Simulation summary

compound; system; functional; remark; result
electron-induced dipolar dissociation (DD) of an isolated AsI molecule into As⁺ and I⁻; -; B2GP-PLYP-D3(BJ)//ωB97X-D3(BJ); "not checked against measurements; an atom's spin-orbit lowering may be too small"; thermochemical threshold at 0 K 8.83 eV
gaseous NbF3; name: niobium trifluoride; B2GP-PLYP-D3(BJ)//ωB97X-D3(BJ); "not checked against measurements; a ground state's spin is unsure"; "IP_vert 8.67 eV; ionization energy (adiabatic) 8.29 eV; vertical first electron affinity 0.99 eV; adiabatic electron affinity (EA_a) 1.06 eV; vertical electron detachment energy of the anion 1.13 eV"
gaseous MoBr; name: molybdenum monobromide; CCSD(T)//ωB97X-D3(BJ); not checked against measurements; "vertical first electron affinity 1.17 eV; adiabatic electron affinity (EA_a) 1.36 eV; vertical electron detachment energy of the anion 1.51 eV"
Ge(100)-(2×1) slab fully Cl-capped at the dimers, one Cl per dimer atom; "etch step Cl2(g) → Cl (on its neighbour Ge) + Cl (on the site's own Ge), with the surface's Ge-Ge (the named bond) parted (the first reaction of Cl2 near the Ge-Ge back bond of (*Ge)2GeCl2; once the site has reacted with 1 Cl2), 1.28 nm² surface cell"; RPBE//r2SCAN+rVV10; "r2SCAN+rVV10 missed its lab check on barriers; another bond may react more easily; includes the strain of a crowded layer"; "activation barrier relative to the adsorbed state 0.82 eV; E_TS relative to the separated reactants 0.99 eV; reverse barrier 2.12 eV; highest overall barrier between any state and a later state on the energy profile 0.99 eV"
aqueous cleavage of the Si-N bond of Si(SiH3)(NH2)2-NHSiH3 (a cluster model of silicon-rich nitride) by F⁻; 1 M etchant, 3 more waters treated explicitly, associative channel; r2SCAN-D4/SMD//B3LYP-D4; "this method missed its lab check; the vibrations don't confirm a saddle; ωB97M-V's Si-N barriers are far below those from measured etch rates"; "ΔG‡ at 25 °C (maximum rise in G from the reactants or any prior minimum) 69.2 kJ mol⁻¹; base-10 logarithm of the per-bond Eyring rate in s⁻¹ at 25 °C and an etchant concentration of 1 mol L⁻¹ 0.7"
S diffusion into the Al-terminated θ-CuAl2(001) surface; 1.4 S atoms/nm², from its most stable site on the surface to that 2.15 to 5 Å deep; BEEF-vdW + harmonic transition-state theory on rescaled rev-vdW-DF2 geometries and vibrations; "not checked against measurements; rough, as the saddle is mainly a motion of other atoms"; "rate constant at 200 °C expressed as log₁₀(k/s⁻¹) -26.3; rate constant at 300 °C expressed as log₁₀(k/s⁻¹) -19.5; rate constant at 400 °C expressed as log₁₀(k/s⁻¹) -14.7"
amorphous In-Ga-Zn oxide (In:Ga:Zn = 2:3:1); "O atom (bonded to 1 In and 3 Ga; 3.26 Å from the defect) at interstitial H (charge -1; as a hydroxyl; nearest metals Ga at 2.5 Å, Ga at 2.6 Å, Ga at 2.6 Å, In at 2.9 Å and In at 2.9 Å)"; LAK on r2SCAN geometries; "such values missed their lab check; a learned potential made the glass; it may ionize in a larger cell; metals trap two of the electrons, and in HSE06 such forms are almost never as stable as charge +1"; ¹⁷O NMR quadrupolar coupling parameter C_Q 2.56 MHz
NH2/OH/NH-terminated amorphous Si2N2O (1.7, 3.4 and 3.4 groups/nm², respectively); reaction N-H* + GeH4 → N-GeH3* + H2, 1.18 nm² supercell; HSE06-D3(BJ)//r2SCAN+rVV10; "not checked against measurements; its edge-sharing tetrahedra may be unusually reactive; one patch of a glass that a learned potential made; the slab has a lower form"; "reaction energy from the separated reactants to the adsorbed products -0.04 eV; E(separated products) − E(separated reactants) 0.05 eV; by-product desorption energy 0.09 eV"
the gas-phase reaction AlMeCl2 + H2O → AlCl2(OH) + CH4; -; CCSD(T)//PBE0-D3(BJ); not checked against measurements; heat of reaction at 298 K (ΔH, negative if exothermic) -126.0 kJ mol⁻¹
reaction 4 Al(CH3CH(CH2)CH3)3(g) + 1/2 [RhCl3]2(g) → RhAl(s) + 3 Al(CH3CH(CH2)CH3)2Cl(g) + 6 CH3C(CH2)CH3(g) + 3 H2(g); -; r2SCAN+rVV10//rev-vdW-DF2; this method missed its lab check, putting depositions too far uphill; "ZPE-uncorrected reaction energy (electronic energies only) -2.95 eV; Gibbs reaction energy at 200 °C, all gases at 1 bar each -9.13 eV; Gibbs reaction energy at 300 °C, all gases at 1 bar each -10.23 eV; Gibbs reaction energy at 400 °C, all gases at 1 bar each -11.34 eV"
the gas-phase dissociative electron attachment e⁻ + WO2(OMe)2 → WO(OMe)2 + O⁻; -; ωB97M-V//ωB97X-D3(BJ); not checked against measurements; thermochemical threshold at 0 K 5.29 eV
low-density a-InGaZnO4 (ρ = 4.75 g/cm³); "Zn atom (bonded to 4 O; 2.81 Å from the defect) at an O vacancy holding two H (charge 0; as two H on metals; the missing O was bonded to 1 Ga and 2 Zn; nearest metals Ga at 1.8 Å, Zn at 2.0 Å, Zn at 2.8 Å, In at 2.9 Å and Ga at 3.7 Å)"; HSE06 on r2SCAN geometries; "such values missed their lab check; a learned potential made the glass"; zinc-67 quadrupolar coupling C_Q 27.3 MHz